According to HSE06 + spin-orbit coupling, electrons in BaSrMgP2 (Cmc21) has a Seebeck coefficient at 600 K and a carrier concentration of 1e+18 cm⁻³ of -541 uV/K, a Seebeck coefficient at 600 K and a carrier concentration of 1e+19 cm⁻³ of -346 uV/K, a Seebeck coefficient at 600 K and a carrier concentration of 1e+20 cm⁻³ of -180 uV/K and a Seebeck coefficient at 600 K and a carrier concentration of 1e+21 cm⁻³ of -81 uV/K.

According to r²SCAN, tetragonal Cs3TiF7 (No. 127) has a highest infrared-active longitudinal optical mode frequency of 637 cm⁻¹.

At the r²SCAN+rVV10 level, tetragonal Ba2Ca2BiSbO (No. 107) (300 K) shows a κL along a of 3.4 W/(m K), a κL along b of 3.4 W/(m K) and a c-axis lattice thermal conductivity of 1.3 W/(m K).

At the HSE06 + spin-orbit coupling level, hole carriers in tetragonal AgCd2InS4 (No. 121) shows a maximum PF/τ at 300 K of 14 ×10¹⁰ W/(m K² s), a maximum PF/τ at 600 K of 40 ×10¹⁰ W/(m K² s) and a maximum PF/τ at 900 K of 61 ×10¹⁰ W/(m K² s).